First-principles data

InAl3Sb4 in P-43m, No. 215 was studied in AMSET without the carriers' screening of phonons (r²SCAN's bands fitted to HSE06's, with spin-orbit coupling), where its Seebeck coefficient calculated with AMSET at 600 K and an electron concentration of 10¹⁹ cm⁻³ equals -290 μV/K and its polar optical phonon scattering rate of electrons in the pure crystal at 600 K equals 22.1 per ps. Na2In2Bi2Sb5As in Pm, No. 6 was studied in AMSET without the carriers' screening of phonons (r²SCAN's bands fitted to HSE06's, with spin-orbit coupling), where its Seebeck coefficient calculated with AMSET at 600 K and an electron concentration of 10¹⁹ cm⁻³ equals -208 μV/K and its polar optical phonon scattering rate of electrons in the pure crystal at 600 K equals 71.8 per ps. NaLaSn3Te5 in R3m (temperature: 600, bands: hse06, carriers: electrons, doping: 19) was studied in AMSET without the carriers' screening of phonons (r²SCAN's bands fitted to HSE06's, with spin-orbit coupling), where its Seebeck coefficient calculated with AMSET at 600 K and an electron concentration of 10¹⁹ cm⁻³ equals -410 μV/K, its maximum n-type power factor at 600 K (AMSET) equals 11.0 μW/(cm K²), its AMSET power factor at 600 K and optimal electron doping along the most favourable axis equals 16.5 μW/(cm K²), its n-type power factor anisotropy at 600 K (AMSET, best-axis peak over worst-axis value at the same doping) equals 141.5 and its maximum figure of merit zT under electron doping at 600 K using an assumed lattice thermal conductivity equals 0.49. Within AMSET without the carriers' screening of phonons (r²SCAN's bands fitted to HSE06's, with spin-orbit coupling), Tl2SrPbSi2Te6 in P-31c (temperature: 600, bands: hse06, carriers: electrons, doping: 19) is found to have a Seebeck coefficient calculated with AMSET at 600 K and an electron concentration of 10¹⁹ cm⁻³ of -290 μV/K, a maximum n-type power factor at 600 K (AMSET) of 5.4 μW/(cm K²), an AMSET power factor at 600 K and optimal electron doping along the most favourable axis of 5.7 μW/(cm K²), an n-type power factor anisotropy at 600 K (AMSET, best-axis peak over worst-axis value at the same doping) of 1.1 and a maximum figure of merit zT under electron doping at 600 K using an assumed lattice thermal conductivity of 0.28. Sr2HgSn in Fm-3m, No. 225 (temperature: 600, bands: hse06, carriers: electrons, doping: 19) was studied in AMSET without the carriers' screening of phonons (r²SCAN's bands fitted to HSE06's, with spin-orbit coupling), where its Seebeck coefficient calculated with AMSET at 600 K and an electron concentration of 10¹⁹ cm⁻³ equals -34 μV/K, its maximum n-type power factor at 600 K (AMSET) equals 174.9 μW/(cm K²), its AMSET power factor at 600 K and optimal electron doping along the most favourable axis equals 174.9 μW/(cm K²), its n-type power factor anisotropy at 600 K (AMSET, best-axis peak over worst-axis value at the same doping) equals 1.0 and its maximum figure of merit zT under electron doping at 600 K using an assumed lattice thermal conductivity equals 0.42. CdTe2 in Pbca, No. 61 (temperature: 600, bands: hse06, carriers: electrons, doping: 19) was studied in AMSET without the carriers' screening of phonons (r²SCAN's bands fitted to HSE06's, with spin-orbit coupling), where its Seebeck coefficient calculated with AMSET at 600 K and an electron concentration of 10¹⁹ cm⁻³ equals -416 μV/K, its maximum n-type power factor at 600 K (AMSET) equals 14.4 μW/(cm K²), its AMSET power factor at 600 K and optimal electron doping along the most favourable axis equals 20.0 μW/(cm K²), its n-type power factor anisotropy at 600 K (AMSET, best-axis peak over worst-axis value at the same doping) equals 1.8 and its maximum figure of merit zT under electron doping at 600 K using an assumed lattice thermal conductivity equals 0.62. Th3Sb4 in I-43d (temperature: 600, bands: hse06, carriers: electrons, doping: 19) was studied in AMSET without the carriers' screening of phonons (r²SCAN's bands fitted to HSE06's, with spin-orbit coupling), where its Seebeck coefficient calculated with AMSET at 600 K and an electron concentration of 10¹⁹ cm⁻³ equals -52 μV/K, its maximum n-type power factor at 600 K (AMSET) equals 32.9 μW/(cm K²), its AMSET power factor at 600 K and optimal electron doping along the most favourable axis equals 32.9 μW/(cm K²), its n-type power factor anisotropy at 600 K (AMSET, best-axis peak over worst-axis value at the same doping) equals 1.0 and its maximum figure of merit zT under electron doping at 600 K using an assumed lattice thermal conductivity equals 0.45. MoTe2 in R-3m, No. 166 (temperature: 600, bands: hse06, carriers: electrons, doping: 19) was studied in AMSET without the carriers' screening of phonons (r²SCAN's bands fitted to HSE06's, with spin-orbit coupling), where its Seebeck coefficient calculated with AMSET at 600 K and an electron concentration of 10¹⁹ cm⁻³ equals -490 μV/K, its maximum n-type power factor at 600 K (AMSET) equals 87.2 μW/(cm K²), its AMSET power factor at 600 K and optimal electron doping along the most favourable axis equals 92.9 μW/(cm K²), its n-type power factor anisotropy at 600 K (AMSET, best-axis peak over worst-axis value at the same doping) equals 1.2 and its maximum figure of merit zT under electron doping at 600 K using an assumed lattice thermal conductivity equals 2.51. Tl2In2Ga2Te9 in P-4, No. 81 (temperature: 600, bands: hse06, carriers: electrons, doping: 19) was studied in AMSET without the carriers' screening of phonons (r²SCAN's bands fitted to HSE06's, with spin-orbit coupling), where its Seebeck coefficient calculated with AMSET at 600 K and an electron concentration of 10¹⁹ cm⁻³ equals -303 μV/K, its maximum n-type power factor at 600 K (AMSET) equals 8.3 μW/(cm K²), its AMSET power factor at 600 K and optimal electron doping along the most favourable axis equals 9.0 μW/(cm K²), its n-type power factor anisotropy at 600 K (AMSET, best-axis peak over worst-axis value at the same doping) equals 1.3 and its maximum figure of merit zT under electron doping at 600 K using an assumed lattice thermal conductivity equals 0.38. Within AMSET without the carriers' screening of phonons (r²SCAN's bands fitted to HSE06's, with spin-orbit coupling), Cu2AgSnP7 in P2_1/m, No. 11 (temperature: 600, bands: hse06, carriers: electrons, doping: 19) is found to have a Seebeck coefficient calculated with AMSET at 600 K and an electron concentration of 10¹⁹ cm⁻³ of -429 μV/K. Within AMSET without the carriers' screening of phonons (r²SCAN's bands fitted to HSE06's, with spin-orbit coupling), Tl2CaSe2 in R-3m, No. 166 (temperature: 600, bands: hse06, carriers: electrons, doping: 19) is found to have a Seebeck coefficient calculated with AMSET at 600 K and an electron concentration of 10¹⁹ cm⁻³ of -482 μV/K, a maximum n-type power factor at 600 K (AMSET) of 9.6 μW/(cm K²), an AMSET power factor at 600 K and optimal electron doping along the most favourable axis of 9.7 μW/(cm K²), an n-type power factor anisotropy at 600 K (AMSET, best-axis peak over worst-axis value at the same doping) of 1.0 and a maximum figure of merit zT under electron doping at 600 K using an assumed lattice thermal conductivity of 0.44. BiSbSe3S in Cm, No. 8 (temperature: 600, bands: hse06, carriers: electrons, doping: 19) was studied in AMSET without the carriers' screening of phonons (r²SCAN's bands fitted to HSE06's, with spin-orbit coupling), where its Seebeck coefficient calculated with AMSET at 600 K and an electron concentration of 10¹⁹ cm⁻³ equals -410 μV/K, its maximum n-type power factor at 600 K (AMSET) equals 12.0 μW/(cm K²), its AMSET power factor at 600 K and optimal electron doping along the most favourable axis equals 19.9 μW/(cm K²), its n-type power factor anisotropy at 600 K (AMSET, best-axis peak over worst-axis value at the same doping) equals 3.5 and its maximum figure of merit zT under electron doping at 600 K using an assumed lattice thermal conductivity equals 0.55.